Calculations on the removal of one surface atom as GeCl2(g) on H-passivated Ge(110) (one H per top Ge atom) in which 6.6 H/nm² have been swapped for Cl (1.36 nm² slab cell) with RPBE//r2SCAN+rVV10 (remark: not checked against measurements; an upper bound) yield a removal energy (at the easiest site found, with any ligands taken from the surface) of 0.49 eV.